Simulation summary

DFT (r2SCAN) run on orthorhombic MgCoNi (space group Imma, No. 74) finished: ε′(633 nm) = -11, Im(ε) at 633 nm = 18
DFT (r2SCAN) run on La4Co2Ag (space group Cmcm) finished: bulk modulus B = 42 GPa